{"compound": "Zr5Hf3O15", "space_group": "P1", "method": "r2SCAN", "calculated bandgap [eV]": 1.1}
{"compound": "YLaO3", "space_group": "C2", "method": "HSE06", "calculated bandgap [eV]": 4.9}
{"compound": "MoScN2", "space_group": "P6_3/mmc", "system": "(10-12) facet", "method": "r2SCAN", "work function Φ [eV]": 3.5}
{"compound": "MoO3", "space_group": "Cmcm", "system": "(0 1 1) facet", "method": "r2SCAN", "VBM depth below vacuum [eV]": 8.1, "expt.": "MoO3 (Pnma): ionisation energy 9.5 eV"}
{"compound": "TaCu2AgTe2S2", "space_group": "Cmm2", "method": "r2SCAN", "E_form [eV/atom]": -0.5}
{"compound": "ordered K0.5Na0.5C", "space_group": "Pnma", "method": "DD-r2SCANH", "calculated bandgap [eV]": 7.5}
{"compound": "NbSiSe3", "space_group": "R-3", "system": "scheme: MBD-FI, parts: layers", "method": "HSE06+TS (on r2SCAN+rVV10's structures)", "HSE06 exfoliation energy E_exf with TS dispersion correction [meV/Å^2]": 25.4}
{"compound": "In2C3N6", "space_group": "P6_3/mcm", "method": "HSE06", "calculated direct band gap [eV]": 1.79, "bandgap calculated with spin–orbit coupling (SOC) [eV]": 1.76}
{"compound": "GdGe16PTe30", "space_group": "P1", "method": "r2SCAN+rVV10", "remark": "the magnetic order is undecided", "net magnetization [μB/atom]": 0.1}
{"compound": "Zn2AgBSe4", "space_group": "I-42m", "system": "(1 0 2) facet", "method": "r2SCAN", "γ_surf [J/m2]": 0.3}
{"compound": "BeMg3Te4", "space_group": "I-42m", "method": "r2SCAN", "atomic volume [Å³ per atom]": 31}
{"compound": "ordered W0.5Mo0.5Si2", "space_group": "P4/mmm", "method": "r2SCAN", "atomic volume [Å³ per atom]": 13}